Computed values

According to DD-r²SCANH with spin-orbit coupling, NbOI3 [C2] has an excess of the least direct gap over the band gap by DD-r2SCANH of 0.05 eV.